Compound & Space group & System & Method & Remark & Result \\
\hline
C & - & 2D sheet, uniaxial strain of -1% in the sheet plane, transverse to the shortest primitive vector & GGA-PBE & without LO-TO splitting & highest zone-center phonon 1591 cm⁻¹ \\
SnZrBa$_{2}$O$_{6}$ & P4/mmm, no. 123 & - & SevenNet-0 (machine-learned potential) & without LO-TO splitting & highest zone-center phonon 708 cm⁻¹ \\
ZrFe$_{2}$CaO$_{6}$ & R32, no. 155 & - & MACE-MPA-0 (machine-learned potential) & - & lowest optical phonon at the zone centre (negative if imaginary) -241.2 cm⁻¹ \\
LiCuH2 & R-3m & started as C2/m & r2SCAN+D3(BJ) & doubtful: it includes the strain energy of another functional's geometry & formation energy -0.1 eV per atom \\
FeVBr$_{6}$ & - & 2D sheet & GGA-PBEsol & not the ground state & lattice constant a 6.356 Å; mean distance to the nearest neighbour 2.491 Å; height between the outermost atoms 2.871 Å; shortest distance from Br to its first shell of neighbours 2.486 Å; longest distance from Br to its first shell of neighbours 2.529 Å \\
HfZr4NbN6 & Cm & +3% biaxial strain in the (001) plane, other dimensions held & optB86b-vdW & - & density of states within about 0.4 eV of the Fermi level 0.381 states/eV per atom \\
MnTiSr$_{2}$O$_{6}$ & P4/mmm, no. 123 & sheared by +4.5% between the [110] and [001] axes & GGA-PBE & not the ground state; doubtful & density of states within about 0.2 eV of the Fermi level 0.074 states/eV per atom; spin polarisation near the Fermi level 94.03 % \\
CsH$_{2}$PO$_{3}$Te & Cm, no. 8 & - & LDA & - & electron effective mass 0.62 electron masses \\